First-principles data

DFT-PBEsol gives GaCuO2 [C2/m] (remark: doubtful: it relaxed to a cell whose proportions differ from the given one's by over 8%) an elastic tensor component C44 of 29.87 GPa, a highest Gamma-point phonon wavenumber of the calculated cell of 705.3 cm-1, a ν (Hill average) of 0.336, a longitudinal wave velocity of the polycrystalline aggregate of 6.300 km/s, a S-wave velocity of the polycrystalline material of 3.130 km/s and a Debye temperature ΘD from the average sound velocity of 471.0 K. PET-OMat-S (machine-learned potential) gives AgCuHgGeS4 [I-4] an elastic tensor component C44 of 29.35 GPa, a ν (Hill average) of 0.341, a longitudinal wave velocity of the polycrystalline aggregate of 4.063 km/s, a S-wave velocity of the polycrystalline material of 1.996 km/s and a Debye temperature ΘD from the average sound velocity of 238.1 K. SevenNet-l3i5 (machine-learned potential) gives SrCdOTe [P63mc] an elastic tensor component C44 of 18.29 GPa, a ν (Hill average) of 0.304, a longitudinal wave velocity of the polycrystalline aggregate of 3.531 km/s, a S-wave velocity of the polycrystalline material of 1.873 km/s and a Debye temperature ΘD from the average sound velocity of 208.7 K. PET-OMAD-S (machine-learned potential) predicts that BeCuP [R-3m] has an elastic tensor component C44 of 51.30 GPa, a ν (Hill average) of 0.350, a longitudinal wave velocity of the polycrystalline aggregate of 6.304 km/s, a S-wave velocity of the polycrystalline material of 3.026 km/s and a Debye temperature ΘD from the average sound velocity of 439.1 K. PET-OMat-S (machine-learned potential) predicts that AlYSn2 [I4/mmm] has an elastic tensor component C44 of 23.71 GPa, a ν (Hill average) of 0.285, a longitudinal wave velocity of the polycrystalline aggregate of 3.927 km/s, a S-wave velocity of the polycrystalline material of 2.154 km/s and a Debye temperature ΘD from the average sound velocity of 248.4 K. PET-MAD-S 1.6 (machine-learned potential) predicts that LaAgZnAl2 [I-4m2] has an elastic tensor component C44 of 41.96 GPa, a ν (Hill average) of 0.304, a longitudinal wave velocity of the polycrystalline aggregate of 4.537 km/s, a S-wave velocity of the polycrystalline material of 2.407 km/s and a Debye temperature ΘD from the average sound velocity of 292.7 K. PET-OMat-S (machine-learned potential) gives Sn2Pb3Se2Te3 [R3m] an elastic tensor component C44 of 14.13 GPa, a ν (Hill average) of 0.321, a longitudinal wave velocity of the polycrystalline aggregate of 2.675 km/s, a S-wave velocity of the polycrystalline material of 1.374 km/s and a Debye temperature ΘD from the average sound velocity of 143.8 K. WC predicts that Sr2Sn [Fm-3m] has an elastic tensor component C44 of 13.66 GPa, a ν (Hill average) of 0.247, a longitudinal wave velocity of the polycrystalline aggregate of 3.520 km/s, a S-wave velocity of the polycrystalline material of 2.041 km/s and a Debye temperature ΘD from the average sound velocity of 194.7 K.